Calculated properties

According to DFT (PBEsol), trirutile Ta2ZnO6 has an electron effective mass of 0.92 m_e. At the r2SCAN meta-GGA level, palladium at the vanadium position in Cr3Si-type PtV3 (substitution level 1/24) shows a lattice constant a of 4.789 Å, a mean distance from the doped site to its 14 nearest neighbours of 2.804 Å and a change in volume per atom of 0.338 %. According to r2SCAN meta-GGA, lithium at the zinc position in In2ZnTi (P4/mmm) (substitution level 1/8) has a lattice constant a of 4.249 Å, a lattice constant c of 4.114 Å, a mean distance from the doped site to its 12 nearest neighbours of 2.971 Å and a change in volume per atom of 0.128 %. At the BEEF-vdW level, a neutral sulfur vacancy defect (next to 3 W) in Mo3WS4Te4 (P-6m2) (cell size N_atoms = 48) shows a calculated gap between filled and empty levels of 0.000 eV. At the BEEF-vdW level, In9Ag3Ni2Pd (P3m1) shows a density of states within about 0.4 eV of the Fermi level of 0.321 states/eV per atom. According to rMS-RPBEl, ruthenium at the germanium position in hexagonal Fe3Ge (substitution level 1/6) (remark: doubtful: it includes the strain energy of another functional's geometry) has a substitution energy of 2.17 eV. According to DFT (PBEsol), SnCa4GeTe6 (C2/m) has a hole mass (harmonic mean over directions) of 0.319 m_e, a shear modulus (Hill average) of 25.63 GPa, a Young's modulus (Hill average) of 64.24 GPa, a highest zone-centre vibration of the computed cell of 201.5 cm⁻¹, a Poisson's ratio (Hill average) of 0.253 and a longitudinal speed of sound in a polycrystal of 3.910 km/s. At the HISS level, Zn2Hg2MgSe5(100) surface (I-4m2) (4.2 Å thick) shows a calculated band gap of 2.83 eV. According to DFT (PBEsol), the (100) surface of Na2CdSiSe4 (I-42m) (11.2 Å film) has an electron affinity of 3.77 eV. According to r2SCAN meta-GGA, chromium at the silicon position in zircon (ZrSiO4) (substitution level 1/8) (remark: doubtful) has a substitution energy of 3.55 eV. According to r2SCAN+SOC, aluminum at the silicon position (site 1 of 6) in Ni2PdSi3 (P4mm) (substitution level 1/24) (remark: doubtful: it includes the strain energy of another functional's geometry) has a substitution energy of -0.89 eV. At the N12-SX level, Cu2HgSnS2Se2 (Fmm2) shows a calculated widest gap near the Fermi level of 0.585 eV and a calculated gap between filled and empty levels of 0.585 eV.